Relaxed structures from a DFT study of interstitial O near the interface of Al2O3 on GaN(0001)

They can include metastable forms and reference structures, such as a clean host or a free molecule. Learned potentials proposed many of the starting structures, and made any amorphous part.

A periodic cell (Al52Ga75H4N75O80, charge -1, net moment 1 μB), relaxed in r2SCAN:
286
Lattice="11.4785 0 0 -0.4415 11.47 0 -0.3313 -0.3754 23.6772" pbc="T T T"
N 2.525 4.016 0.077
N 10.955 4.785 0.125
N 7.853 5.5 0.058
N 0.826 10.104 0.071
N 6.534 0.179 0.228
N 0.331 1.695 0.203
N 8.722 2.486 0.167
N 4.746 6.277 0.173
N 6.961 8.551 0.152
N 3.905 9.369 0.176
N 9.145 10.893 0.229
N 1.682 7.07 0.26
N 10.041 7.797 0.364
Ga 5.155 1.488 0.651
Ga 2.153 2.2 0.69
Ga 7.337 3.75 0.697
Ga 4.307 4.479 0.75
Ga 2.556 10.64 0.748
Ga 8.309 0.723 0.827
Ga 10.473 3.013 0.782
Ga 1.22 5.249 0.801
Ga 9.569 5.982 0.83
Ga 6.558 6.761 0.774
Ga 3.479 7.584 0.818
Ga 0.342 8.372 0.844
Ga 5.674 9.831 0.81
Ga 10.948 11.332 0.773
Ga 8.685 9.102 0.866
N 5.184 1.448 2.656
N 2.113 2.207 2.67
N 10.504 2.977 2.736
N 7.388 3.737 2.697
N 4.304 4.498 2.717
N 1.226 5.269 2.749
N 6.53 6.792 2.741
N 2.549 10.63 2.718
N 10.95 11.377 2.733
N 8.289 0.693 2.771
N 9.609 6.007 2.781
N 3.437 7.57 2.759
N 0.358 8.336 2.783
N 8.722 9.099 2.804
N 5.648 9.859 2.757
Ga 3.435 0.944 3.339
Ga 5.634 3.218 3.333
Ga 6.509 0.19 3.355
Ga 0.354 1.695 3.352
Ga 8.723 2.484 3.364
Ga 2.547 3.98 3.357
Ga 10.944 4.75 3.399
Ga 7.835 5.503 3.373
Ga 4.763 6.28 3.358
Ga 1.674 7.05 3.397
Ga 10.056 7.808 3.382
Ga 6.958 8.576 3.399
Ga 3.873 9.364 3.372
Ga 0.797 10.121 3.396
Ga 9.179 10.888 3.393
N 6.519 0.183 5.314
N 3.426 0.938 5.304
N 0.35 1.692 5.316
N 8.741 2.47 5.328
N 5.641 3.225 5.298
N 2.541 3.985 5.321
N 7.847 5.52 5.326
N 4.76 6.293 5.316
N 1.667 7.044 5.348
N 10.063 7.81 5.342
N 6.968 8.591 5.349
N 3.87 9.358 5.328
N 0.786 10.109 5.347
N 9.186 10.882 5.348
N 10.946 4.75 5.353
Ga 5.188 1.447 5.946
Ga 4.316 4.503 5.926
Ga 11.392 -0.084 5.992
Ga 8.289 0.68 5.96
Ga 2.105 2.201 5.97
Ga 10.51 2.961 5.976
Ga 7.407 3.738 5.95
Ga 1.228 5.262 5.991
Ga 9.612 6.028 5.969
Ga 6.531 6.801 5.955
Ga 3.435 7.57 5.955
Ga 0.344 8.324 5.987
Ga 8.747 9.093 5.975
Ga 5.638 9.872 5.961
Ga 2.546 10.63 5.973
N 8.295 0.666 7.916
N 5.178 1.449 7.895
N 2.1 2.199 7.932
N 10.523 2.95 7.938
N 7.418 3.741 7.901
N 4.318 4.516 7.871
N 9.609 6.024 7.921
N 6.545 6.818 7.9
N 3.431 7.576 7.906
N 0.349 8.314 7.945
N 8.767 9.09 7.929
N 5.637 9.881 7.912
N 2.535 10.627 7.925
N -0.073 -0.098 7.95
N 1.222 5.262 7.962
Ga 8.74 2.451 8.534
Ga 5.639 3.234 8.498
Ga 2.576 3.977 8.538
Ga 4.775 6.304 8.495
Ga 6.983 8.617 8.53
Ga 3.868 9.366 8.546
Ga 6.513 0.202 8.559
Ga 3.425 0.93 8.581
Ga 0.353 1.666 8.625
Ga 10.907 4.749 8.574
Ga 7.844 5.531 8.562
Ga 1.682 7.06 8.577
Ga 10.068 7.79 8.595
Ga 0.793 10.084 8.618
Ga 9.197 10.876 8.585
N 5.638 3.255 10.421
N 4.793 6.327 10.418
N 6.487 0.25 10.507
N 3.401 0.925 10.535
N 8.743 2.453 10.468
N 2.609 3.974 10.497
N 10.881 4.745 10.546
N 7.817 5.536 10.525
N 10.073 7.756 10.55
N 6.997 8.666 10.465
N 3.86 9.38 10.488
N 9.22 10.881 10.534
N 0.352 1.632 10.618
N 1.707 7.035 10.56
N 0.806 10.021 10.586
Ga 7.397 3.719 11.045
Ga 1.232 5.218 10.99
Ga 10.481 2.927 11.123
Ga 4.385 4.557 11.061
Ga 6.521 6.872 11.103
Ga 3.499 7.591 11.095
Ga 8.779 9.107 11.127
Ga 5.64 9.923 11.074
Ga 8.283 0.672 11.17
Ga 5.145 1.528 11.167
Ga 2.128 2.213 11.199
Ga 2.543 10.615 11.213
Ga 9.54 6.02 11.281
Ga 0.345 8.238 11.263
Ga -0.509 11.272 11.31
H 8.314 0.628 12.701
O 1.123 5.025 12.815
O 4.762 1.981 12.923
O 7.32 3.352 12.863
O 4.792 4.792 12.897
O 6.618 7.4 12.869
O 3.912 7.518 12.891
O 5.361 9.99 12.893
O 1.83 2.443 13.035
O 10.4 2.984 13.049
O 9.089 8.963 12.957
O 9.045 6.121 13.126
O -0.256 10.718 13.108
O 2.568 10.838 13.1
O 0.239 7.854 13.161
Al 5.605 3.32 13.736
Al 8.171 7.676 13.733
Al 0.504 3.588 13.768
Al 5.339 8.38 13.839
Al 8.738 2.852 13.854
Al 4.02 6.06 13.899
Al 0.831 6.367 13.927
Al 4.173 10.858 13.946
Al 10.577 9.201 14.111
Al 1.135 11.162 14.316
Al 2.846 2.411 14.515
O 8.648 1.288 14.715
O 2.425 6.199 14.735
O -0.284 5.172 14.771
Al 9.347 5.667 14.89
O 5.475 0.508 14.985
O 4.108 3.63 14.98
O 7.002 8.587 14.95
O 4.275 9.405 14.991
O 5.062 6.819 15.068
O 9.713 7.558 15.101
O 0.4 0.77 15.192
O 3.004 0.767 15.24
O 6.632 2.953 15.211
O 8.986 3.947 15.163
O 0.739 9.633 15.216
O 1.35 3.151 15.338
O 9.448 10.19 15.322
Al 10.123 0.465 15.388
Al 7.005 1.14 15.552
O 7.525 5.864 15.557
Al 6.473 7.208 16.11
Al 8.006 9.579 16.202
Al 7.475 4.168 16.27
O 7.155 11.088 16.436
Al 4.5 0.858 16.507
Al 2.42 6.501 16.483
Al 0.624 1.982 16.632
Al -0.106 4.993 16.572
Al 4.346 3.991 16.711
Al 4.102 9.158 16.688
O 10.307 1.507 16.796
O 0.729 6.479 16.808
O 2.605 8.216 16.838
O 9.76 5.687 16.909
Al 1.013 9.119 16.869
Al 9.779 7.462 17.02
O 8.017 7.873 17.015
O 6.17 1.441 17.207
O 3.839 2.395 17.273
O 5.93 4.557 17.345
O 3.222 5.232 17.402
O 5.365 8.05 17.353
O 10.839 8.819 17.403
O 0.088 3.56 17.523
O 4.002 10.765 17.463
O 8.477 3.751 17.783
Al 7.15 0.298 18.026
O 1.56 1.437 18.11
Al 9.497 2.37 18.054
O 8.341 9.588 18.119
O 1.574 9.88 18.44
Al 9.073 5.308 18.689
O 8.544 1.018 18.768
O 9.701 7.124 18.929
Al 3.291 2.331 18.956
Al 10.16 9.426 18.975
O -0.67 11.124 19.021
Al 1.513 -0.011 19.149
Al 5.107 7.704 19.088
Al 5.892 4.651 19.186
O 5.96 10.742 19.241
Al 0.32 3.489 19.378
O 2.151 3.706 19.367
Al 2.917 5.361 19.374
O 4.65 6.029 19.407
O 1.639 6.679 19.434
O 3.745 8.821 19.417
Al 4.14 10.659 19.381
O 10.545 2.238 19.503
O 10.71 4.947 19.486
O 3.407 0.611 19.6
Al 1.9 8.485 19.629
O 4.821 3.279 19.667
O 7.538 5.189 19.702
Al 9.933 0.558 19.828
Al -0.232 6.704 19.817
Al 7.306 9.665 19.764
O 6.563 8.095 19.926
O 0.027 8.579 20.023
O 8.957 10.247 20.172
O 1.512 -0.275 21.081
O 0.542 3.61 21.318
O 3.034 5.172 21.305
O 3.947 10.628 21.322
O 6.752 2.122 21.366
O 3.401 2.299 21.546
Al 5.245 2.954 21.547
O 5.8 4.792 21.54
O 2.006 8.657 21.45
Al 3.13 0.465 21.637
O 9.422 0.785 21.558
O 8.96 3.891 21.606
O 10.802 6.325 21.57
Al 7.599 5.149 21.651
O 8.033 6.928 21.745
O 4.824 7.654 21.717
O 7.146 9.787 21.651
Al 0.439 9.572 21.778
Al 2.239 3.659 21.858
Al 10.617 4.524 21.904
Al 6.633 8.108 21.864
Al 8.355 2.179 21.964
Al 4.477 5.915 21.988
Al 3.645 9.005 21.992
O 10.122 9.174 21.985
Al 8.774 10.453 22.019
Al 9.644 7.492 22.22
H 6.261 -0.254 22.885
H -0.058 1.308 22.86
H 1.342 6.721 22.917
N 3.082 0.52 23.631
N 5.252 2.877 23.654

A periodic cell (Al52Ga75H4N75O80), relaxed in r2SCAN:
286
Lattice="11.4785 0 0 -0.4415 11.47 0 -0.3313 -0.3754 23.6772" pbc="T T T"
N 2.529 4.011 0.084
N 10.961 4.785 0.128
N 7.858 5.499 0.056
N 0.83 10.102 0.071
N 6.54 0.174 0.235
N 0.337 1.693 0.208
N 8.728 2.486 0.173
N 4.753 6.269 0.181
N 6.962 8.542 0.169
N 3.91 9.367 0.191
N 9.152 10.892 0.222
N 1.688 7.067 0.263
N 10.05 7.804 0.354
Ga 5.166 1.487 0.666
Ga 2.159 2.195 0.698
Ga 7.345 3.749 0.706
Ga 8.315 0.721 0.832
Ga 10.479 3.011 0.789
Ga 4.312 4.47 0.758
Ga 1.226 5.245 0.807
Ga 9.574 5.986 0.827
Ga 6.561 6.751 0.789
Ga 3.485 7.578 0.825
Ga 0.349 8.369 0.847
Ga 5.679 9.829 0.826
Ga 2.56 10.638 0.759
Ga 10.951 11.332 0.778
Ga 8.691 9.102 0.868
N 5.185 1.443 2.666
N 2.112 2.2 2.676
N 10.502 2.973 2.741
N 7.387 3.732 2.703
N 4.304 4.49 2.723
N 2.547 10.625 2.724
N 10.947 11.372 2.736
N 8.288 0.688 2.774
N 1.225 5.264 2.752
N 9.607 6.005 2.778
N 6.529 6.786 2.751
N 3.437 7.564 2.764
N 0.356 8.332 2.784
N 8.72 9.095 2.805
N 5.647 9.855 2.767
Ga 3.434 0.938 3.345
Ga 5.634 3.212 3.341
Ga 6.51 0.185 3.363
Ga 0.351 1.691 3.355
Ga 8.721 2.478 3.37
Ga 2.544 3.974 3.361
Ga 10.941 4.747 3.398
Ga 7.835 5.497 3.379
Ga 4.76 6.272 3.364
Ga 1.671 7.044 3.397
Ga 10.053 7.804 3.383
Ga 6.957 8.572 3.405
Ga 3.872 9.358 3.378
Ga 0.794 10.117 3.399
Ga 9.176 10.884 3.398
N 6.511 0.175 5.322
N 3.42 0.931 5.309
N 0.34 1.686 5.321
N 8.73 2.461 5.336
N 5.635 3.216 5.306
N 2.533 3.977 5.324
N 7.84 5.51 5.332
N 4.752 6.284 5.321
N 1.656 7.037 5.348
N 10.052 7.803 5.343
N 3.864 9.352 5.333
N 0.778 10.102 5.349
N 10.935 4.744 5.353
N 6.959 8.585 5.355
N 9.174 10.876 5.354
Ga 4.309 4.492 5.926
Ga 3.424 7.563 5.949
Ga 11.381 -0.092 5.988
Ga 8.277 0.673 5.969
Ga 5.181 1.438 5.952
Ga 2.097 2.192 5.969
Ga 10.499 2.955 5.975
Ga 7.398 3.729 5.958
Ga 1.217 5.254 5.984
Ga 9.603 6.021 5.97
Ga 6.524 6.793 5.953
Ga 0.333 8.316 5.982
Ga 8.737 9.086 5.976
Ga 5.629 9.866 5.969
Ga 2.539 10.623 5.974
N -0.091 -0.108 7.948
N 8.272 0.656 7.933
N 5.164 1.436 7.904
N 2.087 2.187 7.934
N 10.503 2.944 7.942
N 7.401 3.73 7.916
N 4.307 4.501 7.874
N 9.594 6.014 7.927
N 6.532 6.809 7.902
N 3.412 7.566 7.899
N 0.33 8.304 7.941
N 8.751 9.081 7.933
N 5.621 9.875 7.926
N 2.524 10.618 7.928
N 1.203 5.251 7.958
Ga 8.725 2.44 8.542
Ga 5.621 3.216 8.505
Ga 2.559 3.971 8.524
Ga 4.757 6.296 8.475
Ga 6.967 8.607 8.526
Ga 3.851 9.349 8.545
Ga 6.49 0.195 8.584
Ga 3.414 0.92 8.58
Ga 0.333 1.658 8.608
Ga 10.892 4.741 8.575
Ga 7.829 5.521 8.56
Ga 1.662 7.048 8.562
Ga 10.05 7.781 8.588
Ga 0.778 10.074 8.603
Ga 9.179 10.868 8.582
N 5.613 3.228 10.44
N 4.766 6.319 10.394
N 3.382 0.912 10.544
N 8.725 2.438 10.485
N 2.586 3.968 10.483
N 7.796 5.522 10.533
N 1.674 7.019 10.545
N 6.976 8.652 10.466
N 3.837 9.351 10.493
N 9.198 10.873 10.534
N 6.447 0.246 10.556
N 0.323 1.624 10.599
N 10.861 4.737 10.561
N 10.049 7.745 10.551
N 0.791 10.011 10.57
Ga 7.376 3.703 11.038
Ga 4.363 4.554 11.031
Ga 1.213 5.208 10.989
Ga 10.466 2.917 11.126
Ga 6.486 6.854 11.076
Ga 3.46 7.557 11.087
Ga 8.758 9.1 11.111
Ga 5.613 9.9 11.076
Ga 8.262 0.657 11.186
Ga 5.09 1.531 11.216
Ga 2.094 2.206 11.156
Ga 0.326 8.231 11.235
Ga 2.527 10.595 11.202
Ga 9.518 6.011 11.279
Ga -0.521 11.267 11.279
H 8.307 0.595 12.72
O 4.823 4.807 12.839
O 1.155 5.027 12.828
O 7.304 3.33 12.866
O 3.793 7.394 12.899
O 6.548 7.367 12.856
O 5.308 9.897 12.898
O 4.625 2.077 13.01
O 1.818 2.422 12.987
O 9.05 8.95 12.956
O 10.41 2.992 13.066
O 0.208 7.857 13.15
O -0.233 10.718 13.073
O 2.586 10.822 13.09
O 9.01 6.122 13.161
Al 5.623 3.388 13.726
Al 8.116 7.643 13.667
Al 8.75 2.89 13.847
Al 0.547 3.567 13.766
Al 5.184 8.266 13.773
Al 3.91 5.897 13.94
Al 0.8 6.372 13.92
Al 4.168 10.802 13.975
Al 10.604 9.213 14.052
Al 1.159 11.182 14.274
Al 2.984 2.413 14.359
O 8.66 1.337 14.733
O -0.299 5.18 14.786
O 2.34 6.219 14.803
O 4.072 3.841 14.936
Al 9.333 5.711 14.946
O 5.545 0.451 14.955
O 4.988 6.76 15.021
O 7.019 8.481 14.97
O 4.266 9.341 15.009
O 8.908 4.002 15.15
O 9.72 7.6 15.147
O 0.458 0.807 15.151
O 3.089 0.787 15.191
O 6.568 2.975 15.235
O 0.783 9.673 15.202
O 9.504 10.278 15.183
Al 10.188 0.545 15.341
O 1.445 3.152 15.29
Al 7.029 1.157 15.549
O 7.52 5.931 15.723
Al 8.034 9.64 15.865
Al 6.326 7.153 16.058
Al 7.438 4.179 16.306
Al 4.531 0.862 16.476
Al 2.32 6.542 16.538
O 7.239 11.051 16.451
Al 0.715 2.024 16.594
Al -0.127 5.012 16.581
Al 4.303 4.053 16.701
Al 4.107 9.148 16.719
O 10.376 1.556 16.762
O 9.734 5.71 16.898
O 0.608 6.564 16.856
O 2.588 8.242 16.877
Al 1.059 9.25 16.88
Al 9.996 7.493 17.019
O 6.206 1.404 17.188
O 3.882 2.422 17.226
O 8.274 8.385 17.16
O 5.895 4.577 17.359
O 3.166 5.272 17.414
O 5.396 8.015 17.352
O -0.579 8.946 17.421
O 4.029 10.771 17.445
O 0.167 3.59 17.499
O 8.488 3.749 17.774
Al 7.186 0.274 18.022
Al 9.521 2.373 18.025
O 1.609 1.442 18.085
O 8.425 9.322 18.283
O 1.625 9.935 18.475
O 8.578 1.019 18.725
Al 9.091 5.316 18.679
Al 3.33 2.337 18.924
O 9.772 7.121 18.889
Al 10.228 9.45 19.031
Al 5.108 7.681 19.105
O -0.631 11.151 19.094
Al 1.553 0.031 19.183
Al 5.898 4.648 19.208
O 5.987 10.713 19.223
Al 0.347 3.498 19.369
O 2.179 3.695 19.366
Al 2.92 5.358 19.392
O 4.646 6.015 19.409
O 1.661 6.686 19.434
O 3.768 8.822 19.381
Al 4.151 10.664 19.379
O 10.564 2.257 19.473
O 10.734 4.948 19.458
O 3.446 0.632 19.595
Al 1.925 8.499 19.63
O 4.84 3.263 19.663
O 7.555 5.202 19.688
Al 9.942 0.59 19.83
Al -0.199 6.695 19.818
Al 7.277 9.633 19.838
O 6.55 8.063 19.953
O 0.064 8.579 20.027
O 8.913 10.304 20.128
O 1.553 -0.257 21.101
O 0.555 3.617 21.309
O 3.039 5.167 21.312
O 3.97 10.623 21.314
O 6.765 2.116 21.363
O 2.031 8.669 21.448
O 5.811 4.792 21.522
O 9.438 0.803 21.559
O 3.424 2.299 21.567
Al 5.256 2.944 21.556
O 8.972 3.894 21.601
O 10.809 6.324 21.559
Al 3.162 0.472 21.662
Al 7.613 5.15 21.656
O 8.047 6.929 21.747
O 4.821 7.648 21.728
O 7.161 9.76 21.674
Al 0.466 9.589 21.789
Al 2.25 3.651 21.868
Al 10.629 4.522 21.914
Al 6.633 8.082 21.903
O 10.127 9.193 21.938
Al 8.363 2.188 21.976
Al 4.481 5.906 22
Al 3.659 9.009 22.016
Al 8.784 10.469 22.012
Al 9.659 7.503 22.212
H 6.262 -0.254 22.892
H -0.05 1.307 22.865
H 1.35 6.715 22.92
N 3.096 0.515 23.644
N 5.263 2.875 23.659

A periodic cell (Al52Ga75H4N75O80, charge -2), relaxed in r2SCAN:
286
Lattice="11.4785 0 0 -0.4415 11.47 0 -0.3313 -0.3754 23.6772" pbc="T T T"
N 5.58 3.253 0.013
N 8.719 2.439 0.114
N 2.523 4.015 0.09
N 10.937 4.78 0.137
N 7.845 5.458 0.081
N 0.919 10.023 0.144
N 0.345 1.746 0.215
N 4.734 6.277 0.185
N 1.688 7.035 0.248
N 10.039 7.841 0.204
N 6.954 8.534 0.167
N 3.942 9.371 0.208
N 6.522 0.175 0.256
N 9.093 10.833 0.274
Ga 10.965 11.311 0.537
Ga 5.16 1.49 0.677
Ga 2.163 2.192 0.694
Ga 7.347 3.711 0.702
Ga 8.303 0.692 0.828
Ga 10.454 2.997 0.77
Ga 4.305 4.479 0.762
Ga 1.212 5.232 0.801
Ga 9.565 6.014 0.782
Ga 6.553 6.74 0.767
Ga 3.473 7.591 0.818
Ga 0.341 8.335 0.799
Ga 5.696 9.824 0.84
Ga 2.603 10.635 0.785
Ga 8.68 9.072 0.86
N 5.187 1.442 2.682
N 2.119 2.201 2.678
N 10.492 2.97 2.73
N 7.393 3.719 2.705
N 4.3 4.493 2.732
N 1.222 5.259 2.749
N 9.61 6.016 2.745
N 6.525 6.78 2.743
N 2.564 10.629 2.747
N 10.952 11.368 2.671
N 8.288 0.685 2.778
N 3.431 7.566 2.764
N 0.345 8.312 2.757
N 8.726 9.071 2.803
N 5.656 9.85 2.785
Ga 0.345 1.664 3.311
Ga 5.635 3.214 3.337
Ga 0.778 10.12 3.341
Ga 9.204 10.878 3.345
Ga 6.515 0.184 3.365
Ga 3.435 0.942 3.353
Ga 8.726 2.468 3.369
Ga 2.54 3.971 3.359
Ga 10.934 4.744 3.376
Ga 7.84 5.495 3.353
Ga 4.757 6.276 3.357
Ga 1.664 7.044 3.385
Ga 10.059 7.799 3.383
Ga 6.965 8.562 3.401
Ga 3.876 9.356 3.382
N 6.517 0.178 5.325
N 3.424 0.936 5.318
N 0.346 1.685 5.301
N 8.738 2.461 5.335
N 5.64 3.221 5.306
N 2.535 3.98 5.326
N 10.938 4.744 5.34
N 7.848 5.511 5.316
N 4.756 6.286 5.319
N 1.662 7.037 5.342
N 10.061 7.799 5.342
N 3.868 9.35 5.337
N 0.782 10.098 5.321
N 9.184 10.872 5.327
N 6.966 8.581 5.354
Ga 7.407 3.731 5.948
Ga 4.31 4.495 5.924
Ga 6.53 6.79 5.947
Ga 3.428 7.562 5.95
Ga 11.389 -0.093 5.965
Ga 8.293 0.668 5.952
Ga 5.186 1.442 5.95
Ga 2.094 2.195 5.965
Ga 10.511 2.952 5.964
Ga 1.219 5.257 5.981
Ga 9.609 6.018 5.963
Ga 0.343 8.322 5.972
Ga 8.748 9.09 5.962
Ga 5.636 9.865 5.958
Ga 2.535 10.622 5.959
N -0.078 -0.103 7.936
N 8.291 0.661 7.915
N 5.173 1.445 7.901
N 2.092 2.195 7.935
N 10.518 2.946 7.936
N 7.413 3.735 7.905
N 4.31 4.507 7.872
N 9.605 6.015 7.918
N 6.54 6.809 7.897
N 3.422 7.568 7.902
N 0.344 8.308 7.934
N 8.763 9.085 7.921
N 5.63 9.878 7.911
N 2.528 10.623 7.918
N 1.212 5.256 7.958
Ga 8.737 2.444 8.535
Ga 5.632 3.229 8.501
Ga 2.567 3.975 8.536
Ga 4.766 6.298 8.485
Ga 6.976 8.613 8.514
Ga 3.859 9.36 8.535
Ga 6.509 0.199 8.559
Ga 3.418 0.924 8.577
Ga 0.343 1.659 8.62
Ga 10.902 4.742 8.577
Ga 7.841 5.524 8.558
Ga 1.672 7.053 8.572
Ga 10.064 7.784 8.582
Ga 0.785 10.079 8.604
Ga 9.194 10.872 8.572
N 5.628 3.252 10.428
N 4.778 6.322 10.406
N 6.983 8.666 10.448
N 6.479 0.251 10.512
N 3.394 0.919 10.536
N 8.74 2.447 10.476
N 2.598 3.975 10.498
N 7.813 5.532 10.522
N 10.067 7.75 10.538
N 3.848 9.372 10.476
N 9.214 10.88 10.522
N 0.339 1.626 10.618
N 10.874 4.741 10.555
N 1.693 7.028 10.557
N 0.796 10.014 10.57
Ga 7.391 3.716 11.041
Ga 1.223 5.215 11.006
Ga 10.476 2.924 11.141
Ga 4.375 4.559 11.064
Ga 6.506 6.868 11.074
Ga 3.486 7.585 11.088
Ga 8.768 9.104 11.097
Ga 5.624 9.921 11.069
Ga 8.278 0.664 11.176
Ga 5.133 1.526 11.175
Ga 2.116 2.21 11.189
Ga 2.531 10.604 11.205
Ga 9.534 6.021 11.285
Ga 0.335 8.235 11.26
Ga -0.515 11.26 11.302
H 8.315 0.601 12.708
O 1.115 5.037 12.838
O 6.579 7.388 12.833
O 4.736 1.996 12.938
O 7.315 3.361 12.862
O 4.794 4.809 12.894
O 3.873 7.506 12.888
O 9.062 8.958 12.921
O 5.311 9.998 12.88
O 1.833 2.458 13.017
O 10.403 3.01 13.074
O 9.045 6.139 13.139
O -0.253 10.685 13.091
O 2.54 10.81 13.086
O 0.228 7.85 13.161
Al 5.605 3.338 13.739
Al 8.131 7.67 13.68
Al 0.522 3.594 13.796
Al 5.29 8.385 13.818
Al 8.732 2.914 13.878
Al 4.022 6.065 13.925
Al 0.841 6.382 13.948
Al 4.137 10.887 13.962
Al 10.552 9.184 14.1
Al 1.118 11.116 14.315
Al 2.882 2.393 14.474
O 8.656 1.344 14.733
O -0.271 5.227 14.835
O 2.425 6.217 14.771
O 6.956 8.633 14.849
Al 9.353 5.762 14.938
O 5.533 0.493 14.975
O 4.114 3.651 14.958
O 4.238 9.415 14.981
O 5.079 6.863 15.057
O 9.66 7.656 15.1
O 3.06 0.731 15.178
O 0.417 0.78 15.153
O 6.646 2.991 15.214
O 8.973 4.036 15.161
O 9.432 10.252 15.213
O 1.398 3.125 15.332
O 0.667 9.619 15.268
Al 10.14 0.506 15.367
Al 7.023 1.176 15.583
O 7.52 5.963 15.6
Al 7.963 9.634 15.959
Al 6.493 7.33 16.135
Al 7.46 4.247 16.263
Al 4.514 0.853 16.499
Al 2.404 6.535 16.521
O 7.25 11.105 16.51
Al 0.645 1.978 16.615
Al 4.327 4.007 16.694
Al -0.167 5.094 16.655
Al 4.037 9.173 16.679
O 10.341 1.47 16.811
O 2.546 8.254 16.848
O 9.718 5.85 16.912
O 0.727 6.535 16.9
Al 0.902 9.113 16.958
Al 9.614 7.633 17.094
O 7.944 8.241 17.064
O 6.15 1.423 17.191
O 3.81 2.404 17.222
O 5.913 4.574 17.32
O 5.304 8.069 17.346
O 3.217 5.246 17.401
O 3.952 10.773 17.433
O 0.013 3.557 17.469
O 10.713 8.926 17.563
O 8.513 3.865 17.732
Al 9.579 2.504 17.991
Al 7.188 0.353 18.063
O 1.524 1.381 18.101
O 1.531 9.892 18.495
O 8.47 1.302 18.683
Al 9.048 5.368 18.701
Al 3.322 2.366 18.925
O 9.651 7.164 18.993
Al 5.869 4.693 19.148
Al 5.07 7.748 19.086
O 8.527 10.271 19.139
Al 1.438 -0.013 19.208
O 5.884 10.839 19.227
O 2.127 3.703 19.328
Al 4.103 10.708 19.348
Al 0.313 3.488 19.376
O 10.736 4.976 19.366
Al 2.927 5.355 19.383
O 4.643 6.069 19.405
O 3.725 8.867 19.416
Al 10.096 9.291 19.371
O -0.705 11.023 19.37
O 10.568 2.222 19.474
O 1.672 6.686 19.475
O 3.582 0.73 19.58
O 4.762 3.373 19.622
Al 9.782 0.541 19.66
O 7.507 5.173 19.696
Al 1.899 8.51 19.712
Al -0.209 6.69 19.831
O 6.506 8.167 19.94
Al 7.09 9.79 19.95
O 0.089 8.508 20.162
O 1.787 -0.167 21.011
O 9.342 8.911 21.151
O 9.038 0.647 21.291
O 6.655 2.192 21.335
O 0.524 3.644 21.306
O 3.018 5.178 21.309
O 4.055 10.668 21.334
Al 5.18 3.022 21.548
O 10.693 6.244 21.524
O 2.055 8.782 21.501
Al 3.294 0.539 21.614
O 3.423 2.37 21.575
O 8.93 3.834 21.585
O 5.737 4.799 21.564
Al 7.531 5.06 21.663
O 4.808 7.677 21.737
O 7.092 9.873 21.709
O 7.849 6.803 21.774
Al 8.262 2.116 21.89
Al 2.214 3.681 21.881
Al 10.57 4.481 21.938
Al 6.62 8.123 21.885
Al 0.572 9.882 21.868
Al 4.447 5.947 22.002
Al 9.475 7.428 22.033
Al 3.691 9.07 22.025
Al 8.868 10.457 22.065
O 10.598 10.802 22.144
H 6.256 -0.275 22.913
H -0.02 1.31 22.871
H 1.353 6.699 22.904
N 3.107 0.522 23.638
